Computed values

Calculations on CoCrP2 (P21/m) with HSE03 yield a calculated band gap E$_{g}$ of 0.0 eV.